Calculated properties

Q: What does PBEsol give for a (11-20)-oriented MgZn3S3Se surface in P3m1, No. 156 (slab thickness = 5.8 Å)?
A: The surface energy is 0.52 J/m².

Q: What does r2SCAN+D3(BJ) give for a (001)-oriented Ti4C2O surface in C2/m, No. 12 (slab thickness = 9.2 Å)?
A: The surface energy is 2.75 J/m².

Task: estimate the r2SCAN+rVV10 result for a (11-20)-oriented CdHg2Zn2Se5 surface in R3m, No. 160 (slab thickness = 8.4 Å).
Answer: surface energy 0.36 J/m²

Q: What does r2SCAN+D3(BJ) give for the (010) surface of SrYAuSe3 in P21/m (4.1 Å film)?
A: The surface energy is 0.70 J/m².

Q: What does HISS give for a (110)-oriented Mg4Sc3Ag surface in P4/mmm, No. 123 (slab thickness = 12.3 Å) (remark: doubtful: it includes the strain energy of another functional's geometry)?
A: The surface energy is 1.09 J/m².

Task: estimate the PBEsol result for a (010)-oriented Co5NiGa6 surface in Cmmm, No. 65 (slab thickness = 6.0 Å).
Answer: surface energy 1.65 J/m²

Q: What does PBEsol give for the (11-20) surface of MnFe2Ni in P-6m2 (7.3 Å film) (remark: doubtful)?
A: The surface energy is 3.19 J/m².

Task: estimate the r2SCAN result for a (101)-oriented Ba2La4As3N2 surface in I4/mmm, No. 139 (slab thickness = 14.3 Å).
Answer: surface energy 0.70 J/m²